Computed values

[PET-OMat-S (machine-learned potential)] (11-20)-oriented Co2PtTe6 surface (P-31m), 10.0 Å slab: surface energy = 0.57 J/m²
[GGA-PBEsol] SnGe4S4Te (Cm), neutral S vacancy (site 1 of 4), 30-atom cell: mean outward shift of the defect site's first shell of neighbours = -0.068 Å, largest shift of a host atom = 0.351 Å
[HSE] In2Al3P4Sb (Cm): calculated smallest direct gap = 2.053 eV
[HSEsol] Cu2HfP2 (P-3m1): density of states within about 0.4 eV of the Fermi level = 0.092 states/eV per atom